DFT results

## tetragonal (P42/nmc) Hf0.5Zr0.5O2 with Lu on 6.25% of the cation sites and compensating vacancies on 1.56% of the O sites, clamped to the polar phase's (111) plane at +2% biaxial strain, in its own lowest orientation, one quasi-random Hf15Zr15Lu2O63 cell
LDA results
remark: the same calculation in r2SCAN+rVV10 missed its lab check; the tetragonal cell is distorted, and is tetragonal only on average
ΔE vs. polar Pca21 film: 1.8 meV per formula unit

## isolated slab of 6 cation layers cleaved from bulk brookite TiO₂ parallel to (111), indexed on a 9.2 × 5.4 × 5.1 Å cell, bare
r2SCAN+rVV10 results
remark: this method missed its lab check
percent change in the distance between cation planes 1 and 2 with respect to the bulk (counting inward from each surface and averaging the two): -0.4 %
percent change in the distance between cation planes 2 and 3 with respect to the bulk (counting inward from each surface and averaging the two): 0.3 %
percent change in the distance between cation planes 3 and 4 with respect to the bulk (counting inward from each surface and averaging the two): -0.1 %

## N_O defect near the interface between amorphous HfO₂ and the amorphous InGaZn₄O₇ beneath it, 0.7 Å into the amorphous HfO2 from interface 2, at a site bonded to 3 Hf, Fermi level at the VBM of amorphous InGaZn4O7, against N2 molecules and O2 molecules
HSE06 results
remark: one site in one model; includes a wider rearrangement of the stack; not converged with the cell's size; not checked against measurements
formation energy (q = +2): 0.83 eV

## cubic Y₂O₃, Ge_Y-Hᵢ associate, in its lowest form at each charge
r²SCAN results
remark: the pair may not be bound; its two charges lie on unlike sites or axes; not checked against measurements
ε(0/2-) − Ev: 3.28 eV
pressure derivative of the (0/-2) level position above the valence-band maximum: 11 meV/GPa
pressure coefficient of EC − ε(0/-2): 16 meV/GPa

## bare β-Ga2O3(010), surface O atom (bonded to H and 2 Ga; level with the adsorbate-free surface's top heavy atom) beside the adsorbed product of the step NH3 → NH2* + H* (NH3 dissociates at a bond to H), coverage 0.73 per nm²
r2SCAN+rVV10 results
remark: the surface is metastable, as it has a lower form; the product may have lower forms
bond length d(O-H): 0.96 Å
min. O-Ga bond distance: 1.89 Å
maximum O–Ga bond length: 2.04 Å

## an SnS-type monolayer of SnGeSe2 (Ge and Se above, Sn and Se below), uniform polarization reversal at fixed lattice
LDA results
remark: not checked against measurements
ferroelectric switching barrier: 29.24 meV per 4-atom cell

## Sb on Si's site near the interface of SiO2 on Si0.75Ge0.25(001) strained to Si, 1.7 Å into the amorphous SiO2 from interface 1, at a site bonded to 4 O
HISS results
remark: one site in one model; includes a wider rearrangement of the stack; the same calculation in HSE06 missed its lab check
ε(+1/0) − E_VBM, Si₀.₇₅Ge₀.₂₅: 0.23 eV
ε(0/-1) − E_VBM, Si₀.₇₅Ge₀.₂₅: 0.97 eV

## RhSi [Pnma], free-standing 1.28 nm thick (001) film, 16 atomic layers, both faces Si-terminated and cut 0.93 Å above the next Rh layer, 300 K, current along [010]
RPBE on rescaled r2SCAN geometries results
remark: not checked against measurements
Sharvin conductance per unit width: 8.39 G₀/nm
conductance per unit cross-section in the ballistic limit: 0.504 ×10¹⁵ S/m²
ratio of ballistic conductance per cross-sectional area to that of the bulk: 1.38
conductivity normalised by its bulk value at the same constant τ: 1.26

## rearranged form of bare β-Si3N4(0001), one impact of a neutral 25 eV N atom, incident along the normal, on a line that passes 1.78 Å from N 0.8 Å below the top and 0.46 Å from Si 1.9 Å below the top, slab at 0 K
r2SCAN molecular dynamics results
remark: one trajectory, not a mean
maximum depth d_max of N below the topmost host atom (negative above it): 0.94 Å
nearest approach of the impinging particle to any nitrogen atom: 1.10 Å
nearest approach of the impinging particle to any silicon atom: 1.16 Å
largest recoil energy imparted to any one silicon atom of the target: 11.96 eV
largest recoil energy imparted to any one nitrogen atom of the target: 6.63 eV

## TiC [Fm3̄m, No. 225], migration of the Nb interstitial
r²SCAN results
Bader charge on Nb at the saddle point: 1.18 e
local magnetic moment on Nb in the transition state: 0 Bohr magnetons
relaxation volume at the saddle point: 28.5 Å³
shortest Nb-C interatomic distance at the saddle point: 1.94 Å
shortest Nb-Ti interatomic distance at the saddle point: 2.18 Å

## aqueous-phase reaction of HF₂⁻ with GeH₂(GeH₃)-GeH₃ (Ge cluster model) that breaks the Ge-Ge bond, 4 further explicit waters, etchant at 1 mol/L, direct path with no adduct
ωB97M-V/C-PCM//B3LYP-D4 results
remark: this method missed its lab check; no saddle was found, so a constrained structure stands in for it
Gibbs energy at 25 °C of transition state 1 (Ge–F formation with Ge–Ge scission) with respect to the infinitely separated reactants: 143.2 kJ/mol

## vacant O site with H and F introduced, near the interface of amorphous HfO₂ on amorphous SiO₂, 0.3 Å into the amorphous HfO2 from interface 1
HSE06 results
remark: one site in one model
spin-only total magnetic moment of the supercell, charge state +2: 0.00 Bohr magnetons

## NH₃-assisted hydrolysis of the Si–N bond in the silicon nitride cluster model Si(NH₂)₂(OH)-NH₂ in aqueous solution, 3 further explicit waters, etchant at 1 mol/L, an alternative to the lowest path found, associative path
ωB97M-V/C-PCM//B3LYP-D4 results
remark: this method missed its lab check; ωB97M-V's Si-N barriers are far below those from measured etch rates
ΔG‡(25 °C, largest rise from reactants or any earlier minimum): 73.3 kJ/mol

## HfZrO₄ [P1̄, No. 2], In_Hf defect, an ordered alloy
HSE06 results
remark: this charge state isn't settled
shortest In–O bond length, q = +3: 2.07 Å
off-centre displacement of the In atom at charge +3: 0.26 Å

## tetragonal SrTiO₃ [I4/mcm, No. 140], Co_Ti defect, charge 0, spin 1/2, about C1 symmetry, nucleus: O with 1 Co at 1.82 Å, 1 Ti at 2.16 Å and 4 Sr at 2.67 to 2.74 Å, 1.82 Å from the atom with the most spin
DD-PBE0 on HSE06 geometries results
remark: some of the distortion may be the host's own
¹⁷O isotropic hyperfine coupling constant: -6.78 MHz
¹⁷O dipolar hyperfine coupling T (A∥ = a_iso + 2T): -17.7 MHz
¹⁷O quadrupole coupling constant: -7.61 MHz
Voronoi atomic spin population ρ: 0.067 electrons

## cerium-doped wurtzite ZnO (4.17% of the cation sites) with 4.17% compensating cation vacancies, stress-free, one quasi-random Zn44Ce2O48 cell
HSE06 results
remark: not checked against measurements
kt²: 4.0 %